Simulation summary

compound; space group; method; average volume per atom [Å3/atom]
CaSn2O3; P4/nmm; DFT (LDA); 15.9
L12 Pd3Pt; -; DFT (PBE); 15.3